Calculated properties

Formula & Space group & Case & experiment & Theory & Remark & Result \\
\hline
germanium(IV) sulfide & P6$_{3}$mc, No. 186 & - & GeS2 (phase not stated): formation enthalpy -125.4 kJ/mol (298 K) & vdW-DF-cx & - & formation enthalpy -0.29 eV/atom \\
Ag$_{2}$GeS$_{3}$ & Cmc2$_{1}$, No. 36 & - & - & r²SCAN+rVV10 & - & ECS flatness 1.35; Wulff area ratio A$_{hkl}$/A$_{total}$ for the dominant form 36 %; mean surface energy of the equilibrium morphology 0.406 J/m² \\
Sr$_{23}$SnNb$_{4}$O$_{32}$ & Cm, No. 8 & - & - & r2SCAN meta-GGA & - & formation enthalpy -2.91 eV/atom \\
BiSnTe$_{3}$ & P$\bar{3}$1m, No. 162 & - & - & r²SCAN+rVV10 & - & mass density 6.50 g/cm³; signed distance to the hull of all other phases (positive above) 46 meV per atom; E$_{coh}$ 2.88 eV/atom \\
Zn$_{3}$Te$_{2}$Se & Cc, No. 9 & - & - & HSE06 hybrid DFT & - & calculated bandgap energy 2.23 eV \\
indium(III) nitride & - & - & density 6.88 g/cm³ (wurtzite, 300 K), cohesive energy 3.86 eV per atom (heats of formation) & r2SCAN meta-GGA & - & mass density 6.86 g/cm³; signed distance to the hull of all other phases (positive above) -92 meV per atom; E$_{coh}$ 3.69 eV/atom \\
Er$_{2}$Ni$_{12}$Ge$_{7}$ & P$\bar{6}$, No. 174 & - & - & r2SCAN meta-GGA & - & G 52 GPa; Young's modulus 140 GPa \\
CdBe$_{2}$Se$_{3}$ & Fdd2, No. 43 & - & - & HSE06 hybrid DFT & - & calculated bandgap energy 3.34 eV \\
YZrSn & I4/mmm, No. 139 & - & - & r2SCAN meta-GGA & - & mean surface energy of the equilibrium morphology 1.06 J/m²; ECS flatness 1.487; elongation of the Wulff shape 1; formation energy ΔE$_{f}$ for a 5 nm crystallite -0.440 eV/atom \\
Mg$_{4}$ZrN$_{4}$(10$\bar{1}$) surface & P$\bar{1}$, No. 2 & - & - & r2SCAN meta-GGA & - & E$_{vac}$ − E$_{VBM}$ 4.18 eV \\
Heusler CuAuZn2 & Fm-3m & neutral Zn vacancy, Zn-rich & - & r2SCAN meta-GGA & - & formation energy E$_{f}$ 0.36 eV \\
YFe$_{5}$B$_{2}$ & P4/mmm, No. 123 & - & - & r2SCAN meta-GGA & the magnetic order is undecided & net magnetization 0.33 Bohr magnetons per atom \\
BaRu2O8 & C2/m & - & - & r²SCAN+U & - & compression modulus 31 GPa \\
UFeIr$_{2}$ & P4/mmm, No. 123 & - & - & r2SCAN meta-GGA & - & G 82 GPa; Young's modulus 218 GPa \\
AgCu$_{2}$SbS$_{4}$ & I$\bar{4}$2m, No. 121 & - & - & r2SCAN meta-GGA & - & mass density 4.83 g/cm³; signed distance to the hull of all other phases (positive above) 18 meV per atom; E$_{coh}$ 3.39 eV/atom \\
Ba3Ru2O8 & C2/m & - & - & r2SCAN meta-GGA & - & V/N 16.6 Å3/atom \\